Computed values

| Crystal | Symmetry | Functional | Remark | E_mix (ref. Rb₂LaBiTe₄ and Rb₂LaBiS₄, both P2/m) [meV atom⁻¹] |
|---|---|---|---|---|
| Rb2LaBiTe2S2 | P2/m | DFT-HSE06 | doubtful: the cell and its end members may not have kept one structure | 36.86 |